Simulation summary

titanium telluride (Ti₂Te) [I4/mmm, #139], substitutional Pb on the Ti site, 1 of 18 replaced by HSE06 -> DOS within ~0.4 eV of E_F 0.585 states/eV per atom
SrCuGe [P-6m2], neutral He interstitial, 24-atom cell by WC (remark: doubtful) -> DOS within ~0.4 eV of E_F 0.555 states/eV per atom
lanthanum palladium phosphide (La₂Pd₅P₂) [P4/mmm, #123], neutral C interstitial, 36-atom host supercell by rev-vdW-DF2 -> DOS within ~0.4 eV of E_F 0.353 states/eV per atom
Sc₅Ir₆Sn intermetallic [C2/m, #12] by r2SCAN -> DOS within ~0.4 eV of E_F 0.289 states/eV per atom
Sb2AsS2 [C2/m], Sn substituting for As, 1 in 6 by rVV10 -> DOS within ~0.4 eV of E_F 0.190 states/eV per atom
Ca₂IrPd₃Sn₄ intermetallic [P4̄m2, #115], substitutional Bi on the Sn site (site 1 of 3), 1 of 16 replaced by optPBE-vdW -> DOS within ~0.4 eV of E_F 0.485 states/eV per atom
ScRhGa5 [P4/mmm], Ni substituting for Rh, 1 in 4 by HSE03 -> DOS within ~0.4 eV of E_F 0.260 states/eV per atom
RhNiSi2Ge2 [Cm] by optPBE-vdW -> DOS within ~0.4 eV of E_F 0.314 states/eV per atom
Au7In6Sb2 [P-3m1] by HISS -> DOS within ~0.4 eV of E_F 0.329 states/eV per atom
V₂Sn₂S₅Se₃ [Pm, #6], substitutional As on the Se site (site 2 of 3), 1 of 6 replaced by r2SCAN (remark: doubtful: the cells may differ in a second way, such as a distortion that only some of them made, so their differences needn't come from the stated change) -> DOS within ~0.4 eV of E_F 0.337 states/eV per atom, spin polarization near the Fermi level 62.01 %
Nb₃Mo₅ intermetallic [Im3̄m, #229], substitutional Ti on the Nb site, 1 of 12 replaced by PBEsol -> DOS within ~0.4 eV of E_F 0.583 states/eV per atom
HfZr₂PtAu₂Al₃ [Amm2, #38] by vdW-DF-C09 -> DOS within ~0.4 eV of E_F 0.436 states/eV per atom
LaRh₂NiGa₄ intermetallic [R3̄m, #166], neutral La vacancy, 32-atom host supercell by r2SCAN -> DOS within ~0.4 eV of E_F 0.443 states/eV per atom
titanium niobium silicide (TiNb₂Si₆) [C222, #21] by SG4 -> DOS within ~0.4 eV of E_F 0.287 states/eV per atom
titanium niobium antimonide (TiNb₂Sb) [P4₂/mmc, #131], substitutional In on the Sb site, 1 of 8 replaced by r2SCAN+rVV10 -> DOS within ~0.4 eV of E_F 1.051 states/eV per atom
MoPt₄ intermetallic [C2/m, #12] by HSE12s -> DOS within ~0.4 eV of E_F 0.668 states/eV per atom
calcium copper oxide (CaCu₂O₃) [Pmmn, #59], substitutional Bi on the Cu site, 1 of 16 replaced by HISS -> DOS within ~0.4 eV of E_F 0.185 states/eV per atom
magnesium ruthenium iron phosphide (MgRuFeP₂) [I4̄m2, #119], neutral Ru vacancy, 25-atom host supercell by PBEsol -> DOS within ~0.4 eV of E_F 0.575 states/eV per atom
vanadium nickel silicide (VNi₆Si) [P4/mmm, #123], substitutional Pt on the Ni site (next to 8 Ni and 4 Si), dopant: Pt, 4.17% by TM (remark: doubtful: the average over energy may be far from the value at the Fermi level itself, and can even change the other way) -> DOS within ~0.4 eV of E_F 0.836 states/eV per atom
Hf3B2Bi [P63/mmc], neutral B vacancy, 36-atom cell by r2SCAN -> DOS within ~0.4 eV of E_F 0.332 states/eV per atom
Pt₉AgCu₂ intermetallic [P4/mmm, #123], substitutional Pb on the Ag site, 1 of 4 replaced by PBEsol -> DOS within ~0.4 eV of E_F 0.855 states/eV per atom
scandium zirconium oxide (ScZr₃O) [Pm3̄m, #221] by WC -> DOS within ~0.4 eV of E_F 0.999 states/eV per atom
FeCo₃PtNi₃ intermetallic [R3̄m, #166] by r2SCAN -> DOS within ~0.4 eV of E_F 0.843 states/eV per atom, spin polarization near the Fermi level -69.34 %, largest on-site spin moment 3.147 μB
VPd₂Cu intermetallic [Fmmm, #69] by PBEsol -> DOS within ~0.4 eV of E_F 0.788 states/eV per atom, largest on-site spin moment 1.060 μB